{"formula": "CoAuCu intermetallic", "sg": "P3m1", "case": "(112̄0)-plane biaxial strain: +2%", "xc": "r2SCAN meta-GGA", "net magnetic moment μ [μB per atom]": 0.65}
{"formula": "rhombohedral FeLaO₃", "sg": "R3̄c", "xc": "DFT (PBEsol)", "net magnetic moment μ [μB per atom]": 0.58, "experiment": "FeLaO3 (orthorhombic perovskite, Pnma): saturation moment per atom 0.0088 μB (single crystal, in a saturating field, weak ferromagnetic moment of canted antiferromagnet)"}
{"formula": "Ti₃FeRh₂ intermetallic", "sg": "P4/mmm", "case": "using the Zr₃FeRh₂ cell parameters", "xc": "WC", "net magnetic moment μ [μB per atom]": 0.13}
{"formula": "Br₃Cs₂F₃KMo", "sg": "Fmm2", "xc": "HSE06 hybrid DFT", "net magnetic moment μ [μB per atom]": 0.30}
{"formula": "TaFeNiAl intermetallic", "sg": "F4̄3m", "case": "using the TaFeIrAl cell parameters", "xc": "r2SCAN meta-GGA", "net magnetic moment μ [μB per atom]": 0.50}
{"formula": "MnHgCl2", "sg": "C2/m", "case": "+2.4% biaxial strain in the (010) plane, other dimensions held", "xc": "DFT-LDA", "net magnetic moment μ [μB per atom]": 0.00}
{"formula": "PtNi2Ga", "sg": "P4/mmm", "xc": "DFT-LDA", "net magnetic moment μ [μB per atom]": 0.10}
{"formula": "sodium gold cobalt oxide Na₂AuCoO₄", "sg": "Cm", "xc": "AM05+U", "net magnetic moment μ [μB per atom]": 0.00}
{"formula": "antiperovskite Mn₄N", "xc": "DFT-LDA", "net magnetic moment μ [μB per atom]": 2.18, "experiment": "saturation moment per atom 0.228 μB (fcc)"}
{"formula": "Mn₂CrSn intermetallic", "sg": "F4̄3m", "xc": "LDA (VWN)", "net magnetic moment μ [μB per atom]": 2.18}
{"formula": "cobalt palladium silicide CoPdSi", "sg": "F4̄3m", "case": "using the IrPdSi cell parameters", "xc": "LDA+SOC", "net magnetic moment μ [μB per atom]": 0.00}
{"formula": "CaCoOS", "sg": "Cmc2₁", "case": "shear strain of +4.5% between the [010] and [100] directions", "xc": "HSE06 hybrid DFT", "net magnetic moment μ [μB per atom]": 0.00}
{"formula": "TiCuAl intermetallic", "sg": "Imma", "xc": "HISS", "net magnetic moment μ [μB per atom]": 0.51}
{"formula": "titanium chromium nitride Ti₃CrN₄", "sg": "Pm3̄m", "xc": "HSE06 hybrid DFT", "net magnetic moment μ [μB per atom]": 0.33}
{"formula": "SiTe₈V₄", "sg": "F4̄3m", "xc": "DFT (PBEsol)", "net magnetic moment μ [μB per atom]": 0.31}
{"formula": "SrMn₂Bi₂ intermetallic", "sg": "I4/mmm", "case": "at 0.5 GPa", "xc": "r2SCAN meta-GGA", "net magnetic moment μ [μB per atom]": 0.00}